First-principles data

| Compound | Space group | Functional | Result |
|---|---|---|---|
| LiTl2CoF6 | Immm | r2SCAN+U | mean Bader charge (Li) 0.94 e; mean Bader charge (Tl) 0.90 e; mean Bader charge (Co) 1.96 e; mean Bader charge (F) -0.78 e |
| TiTa₂Mn₃ | P4/mmm, No. 123 | r2SCAN | mean Bader charge (Ti) 1.23 e; mean Bader charge (Ta) 0.67 e; mean Bader charge (Mn) -0.86 e |